DFT results

Cu₃F₁₂Rb₄Tl [#229] was studied in r2SCAN+U, where its site moments (Tl) equals -0.18 μB and its site moments (Cu) equals 0.77 μB.
CoSn₃Y [#65] was studied in r²SCAN, where its states at the Fermi level per eV per atom of its element (Y 4d) equals 0.69, its states at the Fermi level per eV per atom of its element (Co 3d) equals 1.18, its states at the Fermi level per eV per atom of its element (Sn 5s) equals 0.031 and its states at the Fermi level per eV per atom of its element (Sn 5p) equals 0.23.
Within r2SCAN+U+rVV10, Cl₄CsMnNa [#11] is found to have a net moment of 0.00 μB per atom.
Ni₃Y₇ [#186] was studied in r²SCAN (remark: metallic, and in good metals electrons carry most of the heat), where its bulk over shear modulus equals 3.31, its longitudinal sound speed equals 3.84 km/s, its transverse sound speed equals 1.78 km/s, its mean sound speed equals 2.01 km/s, its Debye temperature equals 203 K and its minimum lattice thermal conductivity equals 0.48 W/(m K).
Al₆Cu₃Sr₂ [#189] was studied in r²SCAN, where its volume equals 19.9 Å³ per atom.
Ca4PS2Cl [I4/mmm] was studied in r²SCAN, where its nearest neighbours (Ca–P) equals 2.75 Å, its nearest neighbours (Ca–Cl) equals 2.86 Å and its nearest neighbours (Ca–S) equals 2.87 Å.
Ag₂CuPd [#51] was studied in r²SCAN, where its volume equals 15.3 Å³ per atom.
BaInPdZn [#160] was studied in r²SCAN, where its colour CIELAB (L*) equals 84, its colour CIELAB (a*) equals -9, its colour CIELAB (b*) equals 31 and its colour CIELAB (C*) equals 32.
Within r2SCAN+rVV10, MgPb₄Se₅ [#166] is found to have a nearest neighbours (Mg–Se) of 2.83 Å and a nearest neighbours (Pb–Se) of 3.05 Å.
Within r2SCAN+rVV10, Gd2H2I3Cl [P3m1] is found to have a distance to the next valence band of its spin of 0.05 eV.
Ag₂MgSe₄Si [#121] was studied in r2SCAN+rVV10, where its elastic constant (C11) equals 68.5 GPa, its elastic constant (C12) equals 51.1 GPa, its elastic constant (C13) equals 49.6 GPa, its elastic constant (C33) equals 72.4 GPa, its elastic constant (C44) equals 15.8 GPa and its elastic constant (C66) equals 20.2 GPa.
Within r²SCAN, AsCaPd₂ [#62] is found to have an energy of formation of -0.87 eV per atom.